Simulation summary

Formula	Symmetry	Theory	Result
ZrMnCa2O6	P2_1/c, #14	r2SCAN+U	nearest neighbours (Mn–O) 1.91 Å; nearest neighbours (Zr–O) 2.07 Å; nearest neighbours (Ca–O) 2.35 Å
K2PaIrO6	Fm-3m	r2SCAN	nearest neighbours (Ir–O) 1.96 Å; nearest neighbours (Pa–O) 2.16 Å; nearest neighbours (K–O) 2.92 Å
AuZrHfN	Cmcm, #63	r2SCAN	nearest neighbours (Hf–N) 2.22 Å; nearest neighbours (Zr–N) 2.28 Å; nearest neighbours (Au–Au) 2.77 Å
LiMoO6As	P2_1, #4	r2SCAN	nearest neighbours (As–O) 1.67 Å; nearest neighbours (Mo–O) 1.68 Å; nearest neighbours (Li–O) 1.95 Å
Lu3O4Br	Cmcm, #63	r2SCAN	nearest neighbours (Lu–O) 2.12 Å; nearest neighbours (Lu–Br) 3.15 Å
RuZr3N	Cmcm, #63	r2SCAN	nearest neighbours (Zr–N) 2.29 Å; nearest neighbours (Zr–Ru) 2.72 Å
ZnAg7F12	R-3, #148	r2SCAN	nearest neighbours (Zn–F) 2.03 Å; nearest neighbours (Ag–F) 2.18 Å
Al2Ir2CoCrV2	P-4m2, #115	r2SCAN	nearest neighbours (Co–Al) 2.54 Å; nearest neighbours (Ir–Al) 2.54 Å; nearest neighbours (V–Cr) 2.56 Å; nearest neighbours (V–Ir) 2.56 Å